crystal & space group & case & theory & remark & anisotropic component (A∥ − A_iso)/2 of the ⁹¹Zr hyperfine tensor [MHz] \\
\hline
monoclinic ZrO2 & P21/c, No. 14 & H at an interstitial site next to substitutional Cl on the O site, charge +1, spin 1/2, on the O site with 3 Zr at a mean 2.09 Å, about C1 symmetry, nucleus: Zr with 6 O at 2.11 to 2.27 Å and 1 Cl at 2.44 Å, with the most spin & DD-PBE0 on HSE06 geometries & hardly checked against measurements for such a metal; this charge is never the stable one; the orbital term is left out, and may be large; the isotropic part lacks core polarization & 12.5 \\